Simulation summary

Formula	Symmetry	System	Method	Remark	Work function [eV]
TaHfS₂Se₂	-	atomically thin sheet	LDA	doubtful	5.09
(100)-oriented orthorhombic Pt$_{2}$PdB surface	Cmcm, no. 63	8.4 Å slab	HSE	doubtful: the cell, or its vacuum, may be too small for this result	5.16
(101)-oriented tetragonal SrCoZnP surface	P4/nmm, no. 129	7.0 Å slab	GGA-PBEsol	-	3.10
(10$\bar{1}$0)-oriented hexagonal Mg$_{2}$Ga surface	P$\bar{6}$2m, no. 189	4.7 Å slab	vdW-DF2	doubtful	4.25
(101)-oriented tetragonal HfZr$_{2}$Ga$_{2}$ surface	P4/mbm, no. 127	11.5 Å slab	r2SCAN+rVV10	-	3.77
(11$\bar{2}$0)-oriented hexagonal Sc$_{4}$InAl surface	P$\bar{6}$m2, no. 187	9.8 Å slab	r²SCAN	-	3.78
Co$_{3}$Pt$_{2}$Ni$_{4}$	-	(100)-cut slab, ca. 11 Å thick, in the ordered crystal's own setting	r²SCAN	-	4.67
WFe2Ni	I-4m2	(100) surface, 7.2 Å film	optB86b-vdW	-	4.88
Ba$_{3}$Au$_{4}$	-	(010)-cut slab, roughly 12 Å in thickness, outermost Au sites occupied by Ni	GGA-PBEsol	-	2.52
Ag$_{3}$Al	-	(11$\bar{2}$0)-cut slab, ≈9-Å-thick layer	LDA	doubtful	4.38
monoclinic NbWS$_{3}$Se	Pm, no. 6	freestanding sheet, 2-layer	r2SCAN+D3(BJ)	doubtful	5.77
(101)-oriented tetragonal WMo$_{4}$Si$_{3}$ surface	I4/mcm, no. 140	10.9 Å slab	GGA-PBEsol	-	4.57
(100)-oriented tetragonal LaRhNiP$_{2}$ surface	P4/nmm, no. 129	12.2 Å slab	TM	-	3.81
(11$\bar{2}$0)-oriented rhombohedral AuSb surface	R$\bar{3}$m, no. 166	8.2 Å slab	HSE	-	4.54
monoclinic Zr$_{2}$WTiTe$_{8}$	C2/m, no. 12	freestanding sheet, 2-layer	HSE	-	4.88
TaMo	-	(001)-cut slab, around 11 Å thick, {110} surface in the parent cubic setting, substitutional W on the outermost Ta sites	HLE17	-	4.99
(10$\bar{1}$1)-oriented rhombohedral W$_{4}$Ni$_{9}$ surface	R$\bar{3}$m, no. 166	7.9 Å slab	HSE	-	4.60
(101)-oriented tetragonal Ta$_{8}$Mo surface	I4/mmm, no. 139	12.3 Å slab	r²SCAN	-	3.82
(010)-oriented orthorhombic MoRuAl$_{4}$ surface	Cmmm, no. 65	16.9 Å slab	GGA-PBEsol	-	3.84
(001)-oriented orthorhombic SrPdIn surface	Pnma, no. 62	16.9 Å slab	vdW-DF3-opt2	-	2.91
ScCoC2	P4/nmm	(100) surface, 15.0 Å film	MS-B86bl	-	3.70
(100)-oriented tetragonal ScRu$_{2}$Ga$_{2}$ surface	P4/mbm, no. 127	7.0 Å slab	HSE	-	4.43
CuFeSb	P4/nmm	(100) surface, 9.6 Å film	GGA-PBEsol	-	4.57
(100)-oriented tetragonal MgLaCu$_{2}$Al surface	I$\bar{4}$m2, no. 119	6.2 Å slab	HSEsol	-	3.40